DFT results

We ran HISS on MnFeNiGa(110) surface [F-43m, #216] (4.0 Å film) and found that its calculated band gap is 0.0 eV.
When double perovskite Ba2CaTeO6 is calculated with MS0, the calculated band gap is 4.3 eV.
We ran DFT-PBEsol on the (110) surface of tetragonal CeC2 [I4/mmm] (15.7 Å film) and found that its work function φ is 2.7 eV. As measured, CeC2 (I4/mmm) has a work function of 2.49 eV.
We ran optB88-vdW on La2CuO4 (lanthanum cuprate) [Cmce, #64] and found that its density of states N(E) averaged over approximately EF ± 0.4 eV is 0.142 states/eV per atom.
We ran DFT-r2SCAN on a substitutional As impurity at the Se site (As_{Se}) (site 3 of 3) in Li2Ta2Se3S [P3m1, #156] (1 in 12) and found that its unit cell dimension a is 3.472 angstrom, its length of lattice vector c is 13.40 angstrom, its average nearest-neighbor distance at the 6-coordinate dopant site is 2.594 angstrom and its volume change per atom is 0.426 %.
When MgCdZnTe3(010) surface [Cm, #8] (4.5 Å film) is calculated with DFT-PBEsol, the CBM depth below vacuum is 3.2 eV.
When BaSr2Zn4(100) surface [Immm, #71] (4.4 Å film) is calculated with DFT-HSE06, the calculated band gap is 0.0 eV.
When a substitutional Sr impurity at the U site (Sr_{U}) in cubic Laves phase uranium dialuminide (1 in 8) is calculated with DFT (LDA) (remark: doubtful), the net spin magnetic moment per cell is 15.09 Bohr magnetons.
We ran BEEF-vdW on Mg2ZnN2(100) surface [C2/m, #12] (13.9 Å film) and found that its calculated minimum direct band gap is 0.669 eV.
We ran DFT-PBEsol on Mg15Mn [P-6m2, #187] and found that its density of states N(E) averaged over approximately EF ± 0.4 eV is 0.450 states/eV per atom, its degree of spin polarisation around EF is -22.27 % and its largest atomic spin magnetic moment is 3.896 Bohr magnetons.
We ran DFT-PBEsol on Sc2TeS(11-20) surface [R3m, #160] (7.5 Å film) and found that its E_surf is 1.1 J m-2.
We ran revTPSS on a substitutional Sn impurity at the Ge site (Sn_{Ge}) in Ca2GeS4 [Ama2, #40] (1 in 4) (remark: doubtful: it includes the strain energy of another functional's geometry) and found that its ΔE_sub is 0.1 eV.